First-principles data

PBEsol ΔSCF on r2SCAN+rVV10 geometries run on adsorbate-free Ru (0001) facet, surface Ru atom (bonded to 9 Ru, and to C and W of the adsorbate; level with the adsorbate-free surface's top heavy atom; one of 2 alike) beside the adsorbed product of the step W(CO)5* → W(CO)4* + CO* (earlier: W(CO)6 dissociates at its bond to CO), coverage 0.99 per nm² (remark: its lab check passed, but had no case like this; the product may have lower forms) finished: Fermi-referenced Ru 3d5/2 XPS binding energy calibrated to a single measured peak = 279.83 eV, Ru 3d5/2 CLS relative to the substrate component = -0.17 eV